At the DFT-r2SCAN level, Fe solute at the Σ5(310)[001] STGB in bcc Mo (substitutional at a Mo site 1.2 Å from the GB plane, one solute per 0.78 nm²) (remark: this method missed its lab check) shows a segregation energy from a substitutional site in bulk Mo (negative if bound) of -0.26 eV.